We ran DD-PBE0 on HSE06 geometries on a native C interstitial (C_i) in 4H-SiC (P63mc, #186) (4H polytype, charge -1, spin 1/2, about Cs symmetry, nucleus: C with 1 C at 1.43 Å and 2 Si at 1.78 Å, with the most spin) and found that its isotropic ¹³C hyperfine coupling constant is 48.7 MHz, its anisotropic ¹³C HFC A_aniso (A∥ = A_iso + 2A_aniso) is 56.7 MHz and its atomic spin population (Voronoi partitioning) is 0.584 electrons. When the C-C pair (C_i–C_i) in cubic diamond (C) (charge +1, spin 1/2, about C2h symmetry, nucleus: C with 4 C at 1.41 to 1.56 Å, 3.25 Å from the atom with the most spin, mean of 2 alike) is calculated with r2SCAN on HSE06 geometries (remark: in a test radical the isotropic part was over 25% off the all-electron value), the isotropic ¹³C hyperfine coupling constant is 16.9 MHz and the anisotropic ¹³C HFC A_aniso (A∥ = A_iso + 2A_aniso) is 3.13 MHz.